1. amorphous SiO2 with 4.1 OH per nm², (cyclopentadienyl)tris(dimethylamido)hafnium adsorbed on a full inhibitor layer of 1,2,4-triazole (bound by triazole + OH* → C2H2N3* + H2O; 3.4 per nm²), 1.45 nm² cell, gas at 10 Pa: transition-state theory on r2SCAN+rVV10 (remark: not checked against measurements; one patch of a glass that a learned potential made; the slab has a lower form; with estimated vibrations) log10 of the equilibrium fractional coverage by the intact molecule, ignoring reactions (250 °C) -7.4
2. cubic zinc-blende Zn₀.₆₇Mg₀.₃₃O with Ga substituted on 12.5% of the cation sites and 6.25% of the cation sites left vacant for charge compensation, stress-free, one quasi-random Zn23Mg16Ga6O48 cell: r2SCAN+rVV10 effective coordination number of O 3.7, mean bond length of O 1.943 Å
3. Si₃₀C₁₀O₅₅H₃₀ model of organosilicate glass (SiCOH) with a methyl-to-silicon ratio of 1:3, reaction Si-O + HCl → Si-Cl + H-O of one molecule with one Si-O bond, at one 1.65 Å bond picked for a low transition state, with the attacked Si bonded to 3 O and 1 C, and the leaving O to 2 Si at an angle of 122° to the bond: r2SCAN+rVV10 (remark: this method missed its lab check on reaction energies; the glass is a bond-switching model) reaction energy (from the free gas and the empty glass, negative if favourable) 0.17 eV
4. a (111) superlattice of perovskite SrTiO3 and LaScO3, 3 and 1 cation planes in turn, stress-free, space group P1, pseudocubic axes a ≤ b ≤ c, single domain at 0 K and fixed strain: PBEsol (remark: the same calculation in r2SCAN+rVV10 missed its lab check; the cell is polar, so this may be a frozen ferroelectric's response; omits the quantum motion that keeps real SrTiO3 non-polar) mean static permittivity 88.3, static permittivity normal to the layers 89.7, static permittivity along a 88.7, static permittivity along b 93.2, static permittivity along c 83.0
5. thermal ALD of TiAl on Al-terminated γ-TiAl(110) from TiCpCl3, then AlCl3, then H2, doses: 10 Pa for 2 s then 100 Pa for 10 s then 100 Pa for 10 s, with 5 s purges: a mean-field microkinetic model on r2SCAN+rVV10//rev-vdW-DF2 (worse than guessing on published processes) (remark: this model missed its lab check; the model has no sink for the precursor's carbon, so any that stays limits growth; saturation is unsure, as dense layers rebuild the surface; the slab's lower magnetic state isn't used; no growth of TiAl, with solid TiC favoured; that may be false, as this functional puts deposition too far uphill; not yet steady) net Al growth per cycle (300 °C) -0.043 atoms/nm², net Ti growth per cycle (300 °C) -0.042 atoms/nm²
6. Ni₂Si [No. 62], (101) face, outer planes as cut: Si/Si/Ni/Ni at depths of 0.0/0.8/1.1/1.4 Å, axes: 5.0 × 3.7 × 7.0 Å: RPBE//rev-vdW-DF2 (remark: not checked against measurements) surface energy (at mid-range chemical potentials) 1.79 J/m²
7. a-Al₂O₃ with an OH site density of 7.2 sites/nm², HfCl4 adsorbed on a full inhibitor layer of (dimethylamino)trimethylsilane (bound by SiMe3(NMe2) + H* → SiC3H9* + C2H7N; 2.7 per nm²), 1.11 nm² cell: rev-vdW-DF2//r2SCAN+rVV10 (remark: not checked against measurements; one patch of a glass that a learned potential made; the slab has a lower form) molecular adsorption energy (negative if bound) -0.51 eV
8. bare Cu(111) substrate, ordered monolayer of the phosphonic acid C4H11O3P (R-PO(OH)2 → RPO3H* + ½ H2, R = butyl), 3.64 molecules per nm², 1 per cell: r2SCAN+rVV10 on rev-vdW-DF2 geometries (remark: this kind of calculation missed its lab check; such changes were mostly too negative) change in work function on coating -1.07 eV
9. tetragonal (P42/nmc) ZrO2 with Mg on 3.12% of the cation sites and compensating vacancies on 1.56% of the O sites, clamped to the polar phase's (111) plane at +1% biaxial strain, in its own lowest orientation, one quasi-random Zr31MgO63 cell: r2SCAN+rVV10 effective coordination number of Mg 4.7, mean bond length of Mg 2.063 Å, effective coordination number of Zr 6.5, mean bond length of Zr 2.151 Å, effective coordination number of O 3.3, mean bond length of O 2.149 Å
10. amorphous InGaZnO4 of low density (5.24 g/cm³), In atom (bonded to 5 O; 3.97 Å from the defect) at an O vacancy holding one H (charge +1; as H on metal; the missing O was bonded to 2 Ga and 1 Zn; nearest metals Ga at 1.8 Å, Ga at 2.1 Å, Zn at 2.7 Å, In at 3.6 Å and In at 3.9 Å): r2SCAN (remark: such values missed their lab check, which had only other elements; a learned potential made the glass) quadrupole coupling C_Q of ¹¹⁵In -221 MHz, field-gradient asymmetry η 0.78
11. zincblende GaAs [No. 216], Ru at an interstitial site (Ruᵢ), in its lowest form at each charge: r2SCAN transition level above valence band (+1/0) 0.38 eV, pressure coefficient of the transition level's height above the valence band (+1/0) 12 meV/GPa, pressure coefficient of the transition level's depth below the conduction band (+1/0) 99 meV/GPa
12. C [No. 227], in tension along [210], other stresses relaxed: r2SCAN volume change (at 15% tensile strain) 13.5 %, volume change (at 17.5% tensile strain) 15.8 %
13. bixbyite In₂O₃, W substituting for In next to C substituting for O (W(In)–C(O)), charge +3, C1 symmetry: RPBE at r2SCAN's lattice bond length C-O (at the defect) 1.521 Å
14. a-InZnO (In:Zn = 1:1), O atom (bonded to 4 In at 2.17 to 2.32 Å), defect-free, quenched sample 2: LAK on r2SCAN geometries (remark: such values missed their lab check; a learned potential made the glass) quadrupole coupling C_Q of ¹⁷O -0.73 MHz
15. single P_Si defect 0.4 Å beneath the Si-terminated ZrSi₂(021) surface, axes c < a < b: r2SCAN+rVV10 on rescaled rev-vdW-DF2 geometries (remark: the same calculation in rev-vdW-DF2 missed its lab check on pure metals) substitution energy (P taken from gaseous PH3 minus 3/2 H2, Si returned to solid Si) -1.30 eV, segregation energy (from the like site 5.3 Å deep, negative if this site is favored) -0.79 eV
16. SiCl₂I₂ on Co/Si-terminated CoSi(100): RPBE//rev-vdW-DF2 (remark: the same calculation in rev-vdW-DF2 missed its lab check; an adsorbed state has a lower form, perhaps behind a barrier) adsorption energy (negative if bound) -0.20 eV, formation energy (against HCl(g), SiH4(g), HI(g) and H2(g)) -2.70 eV
17. gaseous InCl3(AsH3), name: (arsine)trichloroindium: ωB97M-V without VV10//ωB97X-D3(BJ) dipole moment 5.70 D
18. gas-phase reaction cyclo[CH2CH2CH2CH2CHCH] → cyclo[CCHCH2CH2CH2CH] + H2: r2SCAN-D4//PBE0-D3(BJ) (remark: not checked against measurements) reaction enthalpy at 298 K 289.5 kJ/mol
19. amorphous In-Ga-Zn oxide (In:Ga:Zn = 5:1:3), Ga atom (bonded to 5 O at 1.88 to 2.01 Å), defect-free, quenched sample 3: HSE06 on r2SCAN geometries (remark: such values missed their lab check; a learned potential made the glass) quadrupole coupling C_Q of ⁷¹Ga -16.0 MHz
20. F dopant at the O site of amorphous Ga-Zn-O with cation ratio Ga:Zn = 1:5, Fermi level at the conduction band minimum, against ½F2 and ½O2: r2SCAN (remark: a learned potential made the glass; not checked against measurements; some of its traps are shallow in r2SCAN, and may ionise in a larger cell) standard deviation over sites of the formation energy (charge -1) 0.37 eV
21. interstitial fluorine just below the silicon-terminated (112) surface of tetragonal WSi₂, 1.2 F atoms/nm², most stable site 2.15 to 4.3 Å deep: rev-vdW-DF2 (remark: this method missed its lab check on pure metals; metastable, as a structure with a displaced host atom lies lower) absorption energy (F taken from gaseous HF minus ½ H2, negative if exothermic) 4.35 eV, energy relative to F on the surface 6.17 eV
22. polar orthorhombic (Pca21) HfO2 with Ca on 3.12% of the cation sites, compensating vacancies on 1.56% of the O sites and uncompensated vacancies on 1.56% of the O sites, stress-free, one quasi-random Hf31CaO62 cell, uniform polarization reversal with oxygen crossing the cation planes, through Pbcm: PBEsol (remark: not checked against measurements) switching barrier 161.9 meV per formula unit, energy of the reversed state relative to the start, with the dopants left in place 8.3 meV per formula unit, spontaneous polarization (half the charge switched along c) 66.2 μC/cm²
23. W at the fcc Ir Σ5 (210)[001] symmetric tilt GB, one solute atom per 0.83 nm²: r2SCAN (remark: this method missed its lab check) segregation energy from a substitutional site in bulk Ir (negative if bound) (most stable site) -0.11 eV
24. wurtzite AlN alloyed with Ca and Zr at 8.33% and 8.33% of the cation sites, respectively, (0001) film at +3% biaxial strain, one quasi-random Al40Ca4Zr4N48 cell: LDA (remark: not checked against measurements) lattice constant a 3.284 Å, lattice constant c 4.855 Å